Calculated properties

clean (0001) surface of cobalt, Cl atom (in BCl2; bonded to B, and to Co of the surface; one of 2 alike) of the adsorbed product of the step BCl3 → BCl2* + Cl*, coverage 1.19 per nm² / RPBE ΔSCF on r2SCAN+rVV10 geometries (remark: its lab check passed, but had no case like this; the product may have lower forms) / Cl 2p3/2 core-level binding energy relative to E<sub>F</sub> (calibrated against one experimental peak) 199.13 eV
clean (111) surface of palladium, Cl atom (in Cl4Mo; bonded to Mo, and to Pd of the surface; one of 4 alike) of the adsorbed product of the step MoCl5 → MoCl4* + Cl*, coverage 0.95 per nm² / PBEsol ΔSCF on r2SCAN+rVV10 geometries (remark: its lab check passed, but had no case like this; may be in another magnetic state; the product may have lower forms) / Cl 2p3/2 core-level binding energy relative to E<sub>F</sub> (calibrated against one experimental peak) 198.03 eV